Simulation summary

1. ordered In₀.₂Ga₀.₈ in P4/nbm: WC mean density of states in a window of roughly ±0.2 eV centred on E_F 0.380 states/eV per atom
2. cubic perovskite strontium tin oxide, P = 2.5 GPa: DFT (PBEsol) calculated electronic band gap 1.55 eV; vs measured: SrSnO3 (orthorhombic, Pnma) at ambient pressure: optical gap = 3.88 eV (powder, UV-Vis reflectance)
3. MnGa4 in Im-3m, -1.2% biaxial strain in the (001) plane: DFT (PBEsol) average volume per atom 16.7 A^3/atom
4. ordered MoSe₀.₅S₁.₅, sheet, biaxial in-plane strain ε = -0.8%: CHGNet 0.3.0 (machine-learned potential) (remark: without LO-TO splitting) maximum zone-center phonon frequency (no LO-TO splitting) 403 cm-1
5. W₂CoPt in Pmm2, P = 2 GPa: r2SCAN meta-GGA average volume per atom 14.1 A^3/atom
6. Pd₂Ni₂PtSi₃ in Pm: WC mean density of states in a window of roughly ±0.2 eV centred on E_F 0.460 states/eV per atom
7. ordered W₀.₅Mo₀.₅Pt in Pmm2: MACE-MPA-0 (machine-learned potential) average volume per atom 15.3 A^3/atom
8. Al₂B₂N₃As in Pmm2: mBJ hole effective mass (harmonic mean over directions) 1.759 m_e
9. CsLiO in P6₃/mmc: optB88-vdW average volume per atom 17.9 A^3/atom
10. VPd₂Te₄Se₂ in P3m1: PBE+D3(BJ) mass density 7.604 g/cm3, mean nearest-neighbour (NN) spacing 2.636 Å, lattice constant a 3.853 Å, lattice constant c 15.83 Å, average V-site bond length (6 nearest neighbors) 2.723 Å
11. In₃Al₂As₄Sb in R3m: rSCAN calculated electronic band gap 0.00 eV
12. MoRu₂Ni in P-6m2: r2SCAN meta-GGA mean density of states in a window of roughly ±0.2 eV centred on E_F 1.295 states/eV per atom, average v_F 3.084 10⁵ m/s